DFT results

Task: estimate the PET-MAD-S 1.6 (machine-learned potential) result for Si$_{4}$GeC$_{2}$Sn [Pm, #6] (remark: doubtful: the cell and its end members may not have kept one structure).
Answer: ΔH$_{mix}$ relative to Si$_{4}$Ge$_{3}$Sn (Pm) and Si$_{4}$C$_{3}$Sn (Pm) -62.55 meV atom⁻¹

Task: estimate the PET-MAD-S 1.6 (machine-learned potential) result for Si$_{4}$Ge$_{2}$CSn [Pm, #6] (remark: doubtful: the cell and its end members may not have kept one structure).
Answer: ΔH$_{mix}$ relative to Si$_{4}$Ge$_{3}$Sn (Pm) and Si$_{4}$C$_{3}$Sn (Pm) 38.89 meV atom⁻¹